r2SCAN+rVV10 predicts that ordered BeHf0.5Zr0.5Te (P21/m, no. 11) has an enthalpy of formation of -0.7 eV/atom.
r²SCAN gives Ti23CrO48 (Cm, no. 8) an enthalpy of formation of -3.3 eV/atom.
r²SCAN gives Sn2Cu2Ir3Hf3Sc2Sb3 (R3m, no. 160) an enthalpy of formation of -0.9 eV/atom.
r2SCAN+rVV10 predicts that NaV2Mo2O8(AsO4) (P-1) has an enthalpy of formation of -2.2 eV/atom.